Simulation summary

With r²SCAN, we obtain for Ca2Ni2Zn3 (#12) an electron-phonon interaction constant λel-ph of 0.33, a Σλ_ν/λ for the three lowest phonon branches (ν = 1–3) of 31 %, a superconducting transition temperature of 0.00 K, a superconducting critical temperature Tc (anisotropic calculation) of 0.00 K, a renormalized Sommerfeld coefficient γ0(1 + λep) of 12 mJ/(K² mol of formula units) and a DOS at EF summed over both spin channels of 0.52 per eV per atom.

With PBEsol+SOC, we obtain for Y3IrPt2Sn3 (P-62m) an electron-phonon interaction constant λel-ph of 0.28, a Σλ_ν/λ for the three lowest phonon branches (ν = 1–3) of 24 %, a superconducting transition temperature of 0.00 K, a superconducting critical temperature Tc (anisotropic calculation) of 0.00 K, a renormalized Sommerfeld coefficient γ0(1 + λep) of 12 mJ/(K² mol of formula units) and a DOS at EF summed over both spin channels of 0.46 per eV per atom.

Calculations on ZrTi2Ga4 (#139) with r²SCAN yield an electron-phonon interaction constant λel-ph of 0.44, a Σλ_ν/λ for the three lowest phonon branches (ν = 1–3) of 34 %, a superconducting transition temperature of 0.57 K, a superconducting critical temperature Tc (anisotropic calculation) of 0.69 K, a McMillan Tc of 0.67 K and a Tc (Allen-Dynes) of 0.68 K.

Calculations on Zr2Al3 (#43) with r²SCAN yield an electron-phonon interaction constant λel-ph of 0.32, a Σλ_ν/λ for the three lowest phonon branches (ν = 1–3) of 25 %, a superconducting transition temperature of 0.00 K, a superconducting critical temperature Tc (anisotropic calculation) of 0.00 K, a renormalized Sommerfeld coefficient γ0(1 + λep) of 7.6 mJ/(K² mol of formula units) and a DOS at EF summed over both spin channels of 0.49 per eV per atom.